Calculated properties

At the r²SCAN level, interstitial H near the interface of Si3N4 on the polar faces of GaN (2.3 Å into the GaN from interface 1, the Ga face, (0001), of GaN against Si3N4, bonded to 1 N at charge +1, bonded to 2 Ga at charge -1) (remark: one site in one model; the same calculation in HSE06 missed its lab check) shows an effective correlation energy U (charge 0) of -1.70 eV.
At the r²SCAN level, the Σ35 (513)[11-2] symmetric tilt grain boundary in fcc Cu (pulled along its normal at 0 K with the lateral lattice held, 40-site bicrystal 4.4 Å across at its narrowest with boundaries 12 Å apart, 450 eV cutoff, strain counted from the clean bicrystal's length) (remark: a rearranged structure's, as its atoms slid first) shows a distance between the Cu-Cu neighbours that the load stretches most (at the highest stress) of 4.11 Å, a radius of the largest void, to the nearest nucleus (at the highest stress) of 2.2 Å and a largest lateral slip between neighbouring atoms (at the highest stress) of 1.1 Å.
According to r2SCAN+rVV10, monoclinic (P21/c) HfO2 with N on 1.56% of the anion sites and H on 1.56% of the anion sites (stress-free, Hf32O62NH cell) has a mean Born effective charge of Hf of 5.12 e, a mean Born effective charge of O of -2.58 e, a mean Born effective charge of H of -0.91 e and a mean Born effective charge of N of -3.19 e.
At the HSE06-D3(BJ)//r2SCAN+rVV10 with a ωB97M-V cluster correction level, the reaction Si(SiH3)4(g) + H* → Si(SiH3)3* + SiH4(g) (exchange with a surface group; the two bonds swap partners) at a surface Si atom on hydrogen-terminated Si(001)-2×1 surface (2.36 nm² cell) (remark: not checked against measurements) shows an activation barrier (from the adsorbed state) of 2.81 eV, a transition-state energy (relative to the separated reactants) of 2.07 eV, a reverse barrier (from the adsorbed products) of 2.92 eV and an overall barrier (largest rise from any state to a later one, desorption included) of 2.81 eV.
At the RPBE//r2SCAN+rVV10 level, the reaction Hf* + F* + NH3(g) → Hf(NH2)* + HF(g) at a top Hf atom (originally bonded to 6 F; already out on the surface, 6.3 Å from its lattice site) on m-HfO$_2$($\bar{1}$11) fluorinated to 18.3 F per nm² (in a rebuilt form of the surface, 1.31 nm² cell) (remark: not checked against measurements; the surface has many rebuilt forms, and lower ones may exist; the surface is metastable, as it has a lower form) shows a reaction energy of the ligand's uptake of 1.01 eV.
According to HSE06, a substitutional Mn impurity at the Ce site in cubic cerium dioxide (with the pure elements as reservoirs) (remark: a hybrid suits this metal reservoir poorly; not checked against measurements) has a formation energy with Fermi level in mid gap of 7.72 eV, a most stable charge with Fermi level in mid gap of -1 e, a formation energy with Fermi level at valence band top (charge +3) of 5.84 eV, a formation energy with Fermi level at valence band top (charge +2) of 6.07 eV, a formation energy with Fermi level at valence band top (charge +1) of 6.92 eV and a formation energy with Fermi level at valence band top (charge -1) of 9.54 eV.
At the rev-vdW-DF2//r2SCAN+rVV10 level, the etch step (*O)SiF3 + H2O(g) → *OH + SiF3(OH)(g) (H2O breaking the last Si-O back bond; once the site has reacted with 2 HF) on α-cristobalite SiO$_2$(101) with 4.9 × 10¹⁴ NH$_2$ cm⁻² (1.63 nm² cell) (remark: not checked against measurements; a better way to the gas may need less; the surface is metastable, as it has a lower form) shows a desorption energy of the gaseous product of 0.77 eV.
At the r2SCAN+rVV10 level, Hf$_{0.5}$Zr$_{0.5}$O$_2$ + 6.25 at.% Sc + 6.25 at.% P (cation basis), orthorhombic Pbca, antipolar (stress-free, one quasi-random Hf14Zr14Sc2P2O64 cell) (remark: not checked against measurements) shows an energy relative to the polar Pca21 phase of 11.7 meV per formula unit.
According to PBEsol, randomly distributed substitutional In on Ru sites in AlRu in Pm$\bar{3}$m (2.8 per 100 lattice sites, or 6% of the Ru sites) has a shortest distance from In to the nearest In of 3.18 Å, a shortest distance from In to the nearest Ru of 2.74 Å, a shortest distance from In to the nearest Al of 2.65 Å, a shortest distance from Ru to the nearest Ru of 2.87 Å, a shortest distance from Ru to the nearest Al of 2.42 Å and a shortest distance from Al to the nearest Al of 2.66 Å.
At the PBEsol level, interstitial H at the coincident interface between θ-phase CuAl$_2$(001) with Al termination and WC-prototype TaN(0001) with Ta termination (one solute atom per 1.08 nm², matched at 3:15 surface cells, rotated by 15°, TaN strained by 0.1% and -3.7%) (remark: the same calculation in r2SCAN missed its lab check; an idealized interface, with no sites tried inside the TaN; the conductor would break within itself first; the fracture surfaces are metastable) shows a Rice-Wang change in the work of separation per solute atom (negative if embrittling) (solute on the TaN fracture surface) of -1.28 eV.
According to r2SCAN+rVV10 with HSE06 band edges, a Be-for-Mo substitution (BeMo) in 3R-MoS$_2$ (with the pure elements as reservoirs) (remark: a lower state may be missing; not checked against measurements) has a formation energy with Fermi level in mid gap of 4.51 eV and a most stable charge with Fermi level in mid gap of -1 e.
According to HSE06 on r2SCAN geometries, a Ga atom (bonded to 4 O; 3.72 Å from the defect) at interstitial H (charge +1; as a hydroxyl; nearest metals Ga at 2.5 Å, Ga at 2.7 Å, Ga at 2.7 Å, In at 2.7 Å and Ga at 3.3 Å) in amorphous indium gallium oxide with an atomic In:Ga ratio of 1:2 (remark: such values missed their lab check; a learned potential made the glass) has a quadrupole coupling C_Q of ⁷¹Ga of -19.7 MHz.
According to HSE06 ΔSCF on r2SCAN geometries, an interstitial Ta atom ($\mathrm{Ta_{i}}$) in wurtzite GaN (charge +3, atom: Ga with 3 N at 1.93 to 2.01 Å, 1 Ta at 2.42 Å and 5 Ga at 2.45 to 2.49 Å, part of the defect) (remark: such values missed their lab check, which had only other elements; metastable, as the same atoms form a lower defect) has a core-level Ga 2p binding-energy shift (relative to the perfect crystal) of 1.49 eV.
According to HSE06, a Rh-for-Sn substitution (RhSn) in tetragonal rutile SnO$_2$ (in its lowest form at each charge) (remark: not checked against measurements) has a transition level above valence band (+1/0) of 0.94 eV, a pressure coefficient of the transition level's height above the valence band (+1/0) of 5 meV/GPa and a pressure coefficient of the transition level's depth below the conduction band (+1/0) of 50 meV/GPa.
At the r²SCAN level, Mn solute at the coincidence interface between Ru(0001) and Ti(0001) (one solute atom per 1.01 nm², matched at 16:13 surface cells, rotated by 13.9°, Ti strained by 2.2% and 2.2%) (remark: this method missed its lab check; an idealized interface, with no sites tried inside the Ti; the conductor would break within itself first) shows a Rice-Wang change in the work of separation per solute atom (negative if embrittling) (solute on the Ti fracture surface) of 0.60 eV and a change in the work of separation per area (solute on the Ti fracture surface) of 0.09 J/m².
At the HSE06 on r2SCAN geometries level, an In atom (bonded to 6 O at 2.01 to 2.58 Å) in amorphous In-Zn oxide (In:Zn = 2:1) (defect-free, quenched sample 8) (remark: such values missed their lab check, which had only other elements; a learned potential made the glass; the sign means little, as η is near 1) shows a quadrupole coupling C_Q of ¹¹⁵In of -360 MHz.